Computed values

Mo2Rh in I4/mmm by r²SCAN → interband part of Im ε(ω) at a photon energy of 0.5 eV 47, interband part of Im ε(ω) at a photon energy of 0.75 eV 48, interband part of Im ε(ω) at a photon energy of 1 eV 51, interband part of Im ε(ω) at a photon energy of 1.25 eV 71, interband part of Im ε(ω) at a photon energy of 1.5 eV 50, interband part of Im ε(ω) at a photon energy of 2 eV 39
Na2CoSi4O10 in P-1 by r2SCAN+U shifted to the HSE06 gap → direct absorption onset at α = 1 μm⁻¹ 5.72 eV, computed optical absorption onset relative to Eg 1.21 eV, direct absorption onset at α = 10 μm⁻¹ 6.88 eV, direct absorption coefficient at 589 nm 0.00 per μm, theoretical maximum power conversion efficiency of a 0.5 μm thick solar cell from direct absorption 0.0 %
Tl4Sc3NpSe8 in R-3m by HSE → computed VBM–CBM gap 1.2 eV
YAg3Ga3 in P21/m by r²SCAN → resistivity–mean free path product along the worst axis 31.8 ×10⁻¹⁶ Ω m²
NaTiP2O7 in P21/c by r2SCAN+U → formation energy from the elements -2.7 eV atom⁻¹
Y2O2Se in P63/mmc by r²SCAN → bulk modulus K 119 GPa
CaV2(HPO4)(PO4)2 in P21/c by r2SCAN+U shifted to the HSE06 gap → long-wavelength limit of the optical refractive index n∞ 1.76, optical dielectric constant 3.10, refractive index at 589 nm 1.79, birefringence Δn at long wavelengths 0.065, birefringence (λ = 589 nm) 0.081, Abbe number (νd) 23
Bi4Ru2O11 in P-1 by r²SCAN → splitting between the top valence band and the next same-spin band 0.00 eV
MgAg5In2 in I4/mmm by r²SCAN → average atomic basin volume of magnesium from Bader analysis 6.4 Å³, average atomic basin volume of silver from Bader analysis 20.4 Å³, average atomic basin volume of indium from Bader analysis 20.4 Å³
La3MnAlSe7 in P63 by r2SCAN+rVV10 → formation energy from the elements -1.9 eV atom⁻¹
Hg3ZrTe2Br6 in C2/m by r2SCAN+rVV10 → electron occupation of the 5d subshell per mercury atom 9.9, occupied Hg 5d band centre relative to the VBM -5.88 eV, electron occupation of the 4d subshell per zirconium atom 2.5, electron occupation of the 5s subshell per tellurium atom 1.9, occupied Te 5s band centre relative to the VBM -10.46 eV, electron occupation of the 5p subshell per tellurium atom 4.4
Cr3Se8 in R-3 by r²SCAN → electron occupation of the 3d subshell per chromium atom 4.8, mean energy of the filled chromium 3d states measured from the Fermi level -2.70 eV, electron occupation of the 4p subshell per selenium atom 4.3, mean energy of the filled selenium 4p states measured from the Fermi level -3.56 eV
Ca2Pd3Si2 in C2/m by r²SCAN → average partial charge on calcium by Bader partitioning 1.39 e, average partial charge on palladium by Bader partitioning -0.87 e, average partial charge on silicon by Bader partitioning -0.08 e
ScAg3 in Pmmn by r²SCAN → C_abs/V of a small sphere in water (400–700 nm) 25 μm²/μm³, C_abs/V of a small sphere in water (700–1350 nm) 6.3 μm²/μm³
NaGdS2 in R-3m by r²SCAN → electron occupation of the 5d subshell per gadolinium atom 1.8, electron occupation of the 4f subshell per gadolinium atom 7.1, occupied Gd 4f band centre relative to the VBM -3.75 eV, electron occupation of the 3p subshell per sulfur atom 4.9, occupied S 3p band centre relative to the VBM -1.42 eV
Sc3Ge5 in Fdd2 by r²SCAN → closest Ge–Ge contact distance 2.52 Å, nearest-neighbour Sc–Ge distance 2.79 Å
CrSnSe2 in R-3m by r²SCAN → PDOS(EF) of chromium 3d orbitals per eV per atom of Cr 0.13, PDOS(EF) of tin 5s orbitals per eV per atom of Sn 0.084, PDOS(EF) of tin 5p orbitals per eV per atom of Sn 0.33, PDOS(EF) of selenium 4p orbitals per eV per atom of Se 0.35
Fr2AcAgCl6 in Fm-3m by r2SCAN+rVV10 → average atomic basin volume of francium from Bader analysis 45.5 Å³, average atomic basin volume of silver from Bader analysis 18.6 Å³, average atomic basin volume of actinium from Bader analysis 23.6 Å³, average atomic basin volume of chlorine from Bader analysis 34.2 Å³
MoNiIr2 in I4/mmm by r²SCAN → Mo-site Vzz -1.74 ×10²¹ V/m², asymmetry parameter η of the Mo EFG tensor 0.00, Mo quadrupolar coupling constant CQ (absolute value) 0.926 MHz, highest zero-field quadrupole resonance frequency of the Mo nuclei 0.278 MHz, Ni-site Vzz -0.60 ×10²¹ V/m², asymmetry parameter η of the Ni EFG tensor 0.00
Zr3CoN in Cmcm by r²SCAN → magnetic moment per atom 0.2 μB/atom
TlYCl6 in R-3 by HSE → computed minimum direct band gap 3.36 eV, computed E_gap with SO coupling 3.25 eV, computed minimum direct band gap with spin-orbit coupling 3.37 eV
Hf5Ru4Ag in P4/mmm by r²SCAN → average atomic basin volume of hafnium from Bader analysis 13.4 Å³, average atomic basin volume of ruthenium from Bader analysis 21.2 Å³, average atomic basin volume of silver from Bader analysis 22.2 Å³
Zn2NF in Pna21 by r²SCAN → computed direct band gap deformation potential ∂Eg,dir/∂ln V -1.00 eV, modulus of hydrostatic compression 38.9 GPa
IrCu7Zn4 in P-1 by r²SCAN → average partial charge on iridium by Bader partitioning -0.86 e, average partial charge on copper by Bader partitioning -0.02 e, average partial charge on zinc by Bader partitioning 0.26 e